Simulation summary

* reaction IrCp(CO)2* → Ir(CO)2* + (Cp)* on Ir(211) precovered with 5.5 H per nm², surface cell area 1.82 nm²: rev-vdW-DF2 (remark: the saddle is mainly another motion than the bond's breaking) Ir–C distance in the transition state, breaking bond 2.22 Å, absolute value of the transition-state imaginary frequency, frozen slab 64 cm^-1, Bader charge on the adsorbate in the transition state (net) 0.15 e, ZPE correction to Ea,fwd 0.00 eV